Calculated properties

compound	symmetry	theory	E_f [eV/atom]
Al3RhMg2	R-3m	DFT (r2SCAN)	-0.46
ZnAu2Ag9	P4/mmm	DFT (r2SCAN)	-0.04